Computed values

Calculations on BaAsN in C2/m with HSE yield a calculated band gap of 0.00 eV.
With r²SCAN, we obtain for PdCuZnAl in F-43m a calculated band gap of 0.00 eV.
With HSE, we obtain for C14H15BrN2O4 in P21 a calculated band gap of 5.00 eV.
Calculations on YZrIn2 in Pmmm with r²SCAN yield a calculated band gap of 0.00 eV.
Calculations on InAlVF6 in P312 with HSE yield a calculated band gap of 3.24 eV.
Calculations on Rb2MnCl6 in Fm-3m with HSE yield a calculated band gap of 2.02 eV.
Calculations on Ba3Mn2ZrO9 in P63/mmc with HSE yield a calculated band gap of 3.89 eV.
Calculations on Hf2Se3 in P21/m with HSE yield a calculated band gap of 0.00 eV.